DFT results

| Formula | System | Method | Remark | Result |
|---|---|---|---|---|
| α-cristobalite SiO₂(101) surface with 4.9 single silanol groups per nm² | O atom (in C5H5MgO3; bonded to 2 O) of the adsorbed product of the step O-Mg(C5H5)* + O3 → O-Mg(C5H5O3)* (earlier: MgCp2 binds at O-H and loses Cp as CpH), coverage 0.61 per nm² | HSE06 ΔSCF on r2SCAN+rVV10 geometries | its lab check passed, but had no case like this; the product may have lower forms; less sure, as electrons probably drifted into a level that the hole pulls down | binding energy Eb of the oxygen 1s level with respect to the vacuum level of the surface without adsorbates (calibrated to one measured line) 539.64 eV; EB(O 1s) − EB(substrate O 1s) 1.69 eV |
| O(2×2)/Ru(0001) surface with hcp-site O at 1/4 ML coverage | O atom (bonded to C and Si) of intact adsorbed Si(nPr)(OMe)3, coverage 0.57 per nm² | RPBE ΔSCF on r2SCAN+rVV10 geometries | its lab check passed, but had no case like this | BE(O 1s) relative to the Fermi edge with single-line experimental calibration 532.67 eV |
| hydroxylated (0001) slab of wurtzite ZnO (bridging OH: 5.6 nm⁻²) | surface O atom (bonded to 2 H and Zn; donating 2 H bonds to O; 0.6 Å above the adsorbate-free surface's top heavy atom) beside intact adsorbed HfCl4, coverage 0.92 per nm² | r2SCAN ΔSCF on r2SCAN+rVV10 geometries | its lab check passed, but had no case like this; the slab has an unscreened polarization field; the slab's own field lowers the top's lines by roughly 0.2 eV against the substrate's; a bond of the surface opens | binding energy Eb of the oxygen 1s level with respect to the vacuum level of the surface without adsorbates (calibrated to one measured line) 535.85 eV; EB(O 1s) − EB(substrate O 1s) 2.57 eV; O 1s initial-state shift vs. the substrate line 0.84 eV |
| a-Al₂O₃ (7.2 OH/nm²) | surface O atom (bonded to 2 Al, and to In of the adsorbate; 2.2 Å below the adsorbate-free surface's top heavy atom) beside the adsorbed product of the step O-H* + InMe3 → O-InMe2* + CH4, coverage 0.90 per nm² | r2SCAN ΔSCF on r2SCAN+rVV10 geometries | its lab check passed, but had no case like this; one small patch, and a learned potential made the glass; the surface is metastable, as it has a lower form; the product may have lower forms | binding energy Eb of the oxygen 1s level with respect to the vacuum level of the surface without adsorbates (calibrated to one measured line) 536.05 eV; EB(O 1s) − EB(substrate O 1s) 0.02 eV; O 1s initial-state shift vs. the substrate line 0.34 eV; relaxation contribution to the O 1s chemical shift with respect to the substrate peak -0.32 eV |
| bare monoclinic HfO2(001) | O atom (in C5HF6O2; bonded to C, and to Hf of the surface) of reacted hexafluoroacetylacetone (enol) (split into C5HF6O2 (on Hf and O) and H (on O)), coverage 0.95 per nm² | r2SCAN ΔSCF on r2SCAN+rVV10 geometries | its lab check passed, but had no case like this; the surface is metastable, as it has a lower form; other products may be lower | binding energy Eb of the oxygen 1s level with respect to the vacuum level of the surface without adsorbates (calibrated to one measured line) 537.00 eV; EB(O 1s) − EB(substrate O 1s) 0.95 eV; O 1s initial-state shift vs. the substrate line 0.19 eV; relaxation contribution to the O 1s chemical shift with respect to the substrate peak 0.76 eV |
| clean monoclinic ZrO₂(1̄11) slab | surface O atom (bonded to 2 Zr, and to C of the adsorbate; level with the adsorbate-free surface's top heavy atom) beside intact adsorbed acetone, coverage 0.75 per nm² | r2SCAN ΔSCF on r2SCAN+rVV10 geometries | its lab check passed, but had no case like this; a bond of the surface opens | binding energy Eb of the oxygen 1s level with respect to the vacuum level of the surface without adsorbates (calibrated to one measured line) 536.26 eV; EB(O 1s) − EB(substrate O 1s) 1.11 eV; O 1s initial-state shift vs. the substrate line 0.60 eV; relaxation contribution to the O 1s chemical shift with respect to the substrate peak 0.51 eV |
| clean (111) surface of aluminum | O atom (in CO; bonded to C; O-C 1.14 Å) of the adsorbed product of the step Co(C5H5)(CO)* → Co(C5H5)* + CO* (earlier: CoCp(CO)2 dissociates at its bond to CO), coverage 0.91 per nm² | PBEsol ΔSCF on r2SCAN+rVV10 geometries | its lab check passed, but had no case like this; the product may have lower forms | BE(O 1s) relative to the Fermi edge with single-line experimental calibration 532.68 eV |